Calculated properties

Task: estimate the PBEsol+SOC result for KIn₂CP (space group P4mm) (-1.5% biaxial strain in the (110) plane) (remark: doubtful).
Answer: DOS within ~0.2 eV of EF 0.160 states/eV per atom

Q: What does DFT-LDA give for NiAs-type MoN (space group P6₃/mmc) (+1% biaxial strain in the (0001) plane)?
A: The DOS within ~0.2 eV of EF is 0.460 states/eV per atom and the average band velocity magnitude at EF is 6.964 10⁵ m/s.